r2SCAN meta-GGA run on Ta2IrCo3 [R-3m] finished: D(E) averaged from about 0.2 eV below to about 0.2 eV above EF = 0.914 states/eV per atom, spin polarization near the Fermi level = -16.70 %, maximum local spin moment = 1.640 μB
DFT (PBEsol) run on CsScS2 [P63/mmc, hexagonal] finished: static k value = 15.0